First-principles data

| compound | case | theory | remark | preferred charge state for a Fermi level at the Si valence-band edge [e] | q at EF = E_CBM of Si [e] |
|---|---|---|---|---|---|
| Si monovacancy near the interface between SiO2 and Si(110) | Si side of interface 1, 1.0 Å in, 1×O + 3×Si bonding | hybrid DFT (HSE06) | one site in one model; shallow levels aren't counted; includes a wider rearrangement of the stack | 1 | -1 |
| H interstitial near the Si(001) interface with Si3N4 | d = 1.0 Å into Si from interface 1, N-bonded (1) for q = +1, Si-bonded (1) for q = -1 | DFT (r2SCAN) | one site in one model; shallow levels aren't counted | 1 | -1 |